Calculated properties

We ran optB88-vdW//r2SCAN+rVV10 on (cyclopentadienyl)indium adsorbed on a-HfO2 slab with 6.7 surface OH per nm² (surface cell area 1.19 nm²) (remark: not checked against measurements; one patch of a glass that a learned potential made) and found that its molecular adsorption energy (negative if bound) is -0.94 eV.
When (cyclopentadienyl)tris(dimethylamido)zirconium adsorbed on a full inhibitor layer of (dimethylamino)trimethylsilane (bound by SiMe3(NMe2) → SiC5H14N* + ½ H2; 2.0 per nm²), less one molecule per cell, on clean W(110) (surface cell area 1.48 nm²) is calculated with rev-vdW-DF2//r2SCAN+rVV10 (remark: not checked against measurements), the molecular adsorption energy (negative if bound) is -1.78 eV.
We ran optB88-vdW//r2SCAN+rVV10 on Co(CO)3(NO) adsorbed on a full inhibitor layer of aniline (bound by aniline → C6H6N* + ½ H2; 4.5 per nm²), less one molecule per cell, on clean (100)-oriented TiN surface (surface cell area 1.78 nm²) (remark: not checked against measurements; it binds more strongly between the inhibitors) and found that its molecular adsorption energy (negative if bound) is -0.60 eV.
We ran HSE06-D3(BJ)//r2SCAN+rVV10 on tris(methylcyclopentadienyl)yttrium adsorbed on a-SiO2 slab with 4.1 surface OH per nm² (surface cell area 1.45 nm²) (remark: not checked against measurements; one patch of a glass that a learned potential made; the slab has a lower form) and found that its molecular adsorption energy (negative if bound) is -1.43 eV.